TiNbC₂ [P4/mmm] / r2SCAN / DOS within ~0.4 eV of E_F: 0.296 states/eV per atom
TaW [Cmmm], Mo-on-W substitution, 12.5% Mo / PBE / DOS within ~0.4 eV of E_F: 0.726 states/eV per atom
GaBSb₂ [R3m], neutral Sb monovacancy (next to 3 B and 1 Ga), 28-atom cell / PBEsol / DOS within ~0.4 eV of E_F: 0.170 states/eV per atom
rock salt TiN, neutral Ti monovacancy, 32-atom cell / PBE (remark: doubtful: the k-mesh, or the interpolation on it, may be too coarse) / DOS within ~0.4 eV of E_F: 0.399 states/eV per atom
LiIn [Pm3̄m], neutral Li antisite on the In site, 32-atom cell / r2SCAN / DOS within ~0.4 eV of E_F: 0.294 states/eV per atom
Ga₃AlAs₂Sb₂ [P3m1], neutral Sb monovacancy (site 2 of 2), 32-atom cell / TPSS / DOS within ~0.4 eV of E_F: 0.099 states/eV per atom
Co₃NiSi₈ [I4/mmm], neutral O interstitial, 24-atom cell / LDA / DOS within ~0.4 eV of E_F: 0.208 states/eV per atom
Sn₄SiGe₃ [P3m1], under +3% of biaxial strain in the (0001) plane (on the ordered crystal's own axes) / LDA / DOS within ~0.4 eV of E_F: 0.126 states/eV per atom